S_O defect near the amorphous HfO$_2$/1L WS$_2$ interface, within a-HfO$_2$, 6.0 Å beyond interface 1, first shell of 3 Hf by HSE06+D3(BJ) (remark: one site in one model; shallow levels aren't counted) → energetically favored charge state with E$_F$ at the top of the valence band of monolayer WS$_2$ 2 e, equilibrium charge state (E$_F$ at the 1L-WS$_2$ CBM) 0.00 e